DFT results

Q: What does r²SCAN give for La<sub>2</sub>Pd<sub>5</sub>Pt (space group #55)?
A: The Pt 5d orbital occupancy per atom is 9.0 and the occupied Pt 5d band center relative to the Fermi level is -2.74 eV.